Task: estimate the r2SCAN meta-GGA result for Ni₂CuAl₃ (P3̄m1).
Answer: net moment 0.00 μB per atom

Task: estimate the r2SCAN+rVV10 result for Na4P2S6 (C2/m).
Answer: energy of formation -1.01 eV per atom